- SiH$_{3}$CH$_{3}$ on N(CH$_{3}$)$_{2}$-covered C54 TiSi$_{2}$(111) (Si-terminated, initially 3.7 N(CH$_{3}$)$_{2}$/nm²), slab cell with a surface area of 1.36 nm²: r²SCAN+rVV10//rev-vdW-DF2 (remark: the same calculation in rev-vdW-DF2 missed its lab check on clean surfaces) adsorption energy (negative if bound) -0.29 eV
- Mo(CO)6/fluorinated w-ZnO(10-10) (11.9 F nm⁻²), coverage 0.75 × 10¹⁴ cm⁻², molecular state: HSE06-D3//r²SCAN+rVV10 (remark: not checked against measurements; the surface is metastable, as it has a lower form) adsorption energy (negative if bound) -0.69 eV
- CO adsorbate on Si-terminated NiSi$_{2}$(111) bearing 15.6 Ni atoms nm⁻², slab cell with a surface area of 1.15 nm²: optB88-vdW//rev-vdW-DF2 (remark: the same calculation in rev-vdW-DF2 missed its lab check on clean surfaces) adsorption energy (negative if bound) -1.59 eV, change in adsorption energy from the clean surface (positive if weaker) -1.33 eV
- AlH(CH3)2 adsorbed on Al-terminated θ-CuAl2(001) precovered with 2.2 Me-amd per nm², 1.83 nm² cell, Me-amd: N,N'-dimethylacetamidinate: optB88-vdW//rev-vdW-DF2 (remark: the same calculation in rev-vdW-DF2 missed its lab check on clean surfaces; the layer has a lower arrangement that the search missed) adsorption energy (negative if bound) -2.15 eV
- Ir(MeCp)(cod) adsorbed on Ir(111) precovered with 3.7 N per nm², 1.61 nm² cell, cod: 1,5-cyclooctadiene: r²SCAN+rVV10//rev-vdW-DF2 (remark: the same calculation in rev-vdW-DF2 missed its lab check on clean surfaces) adsorption energy (negative if bound) -1.63 eV, change in adsorption energy from the clean surface (positive if weaker) 0.01 eV
- atomic Br adsorbate on Si-terminated Mo$_{3}$Si(110) with a preadsorbed Br density of 7.4 per nm², slab cell with a surface area of 1.35 nm²: r²SCAN+rVV10//rev-vdW-DF2 (remark: the same calculation in rev-vdW-DF2 missed its lab check on clean surfaces) adsorption energy (negative if bound) -1.94 eV, change in adsorption energy from the clean surface (positive if weaker) 1.02 eV
- cyclo[CH$_{2}$CH$_{2}$CHCHCHCHCHCH] adsorbed on Al/Cu-terminated η2-CuAl(001) (axes b < c < a): r²SCAN+rVV10//rev-vdW-DF2 (remark: the same calculation in rev-vdW-DF2 missed its lab check) adsorption energy (negative if bound) -2.80 eV, formation energy (against CH4(g) and H2(g)) 8.45 eV
- MoCl$_{5}$ on unpassivated, bare Ti(0001), molecularly adsorbed at 0.84 per nm²: rev-vdW-DF2 (remark: the same calculation in r2SCAN+rVV10 missed its lab check; the program warned about an electronic state; at best metastable, as a reacted form is lower in r2SCAN+rVV10) adsorption energy (negative if bound) -8.90 eV
- HI adsorbed on the Al-terminated NiAl(100) surface: r²SCAN+rVV10//rev-vdW-DF2 (remark: the same calculation in rev-vdW-DF2 missed its lab check; some starts fell apart, so it may be short-lived) adsorption energy (negative if bound) -0.29 eV
- C2H6 adsorbed on fluorinated bixbyite Y2O3(111), with 3.1 bridging F per nm², coverage 0.52 per nm², intact: ωB97M-V//r²SCAN+rVV10 (remark: not checked against measurements) adsorption energy (negative if bound) -0.47 eV
- TiF$_{3}$ on Si/Ti-terminated Ti$_{5}$Si$_{3}$(0001): rev-vdW-DF2 (remark: this method missed its lab check; the program warned about an electronic state) adsorption energy (negative if bound) -3.58 eV, formation energy (against Ti(s), HF(g) and H2(g)) -6.78 eV
- Ni(dmap)2 adsorbed on Ni/Si-terminated NiSi(010) (axes b < a < c), dmap: 1-dimethylamino-2-propoxide: RPBE//rev-vdW-DF2 (remark: the same calculation in rev-vdW-DF2 missed its lab check; some starts fell apart, so it may be short-lived; may include a sideways shift of the top layer, which this method favours) adsorption energy (negative if bound) -1.58 eV, formation energy (against Ni(s), CH4(g), H2O(g), NH3(g) and H2(g)) 11.00 eV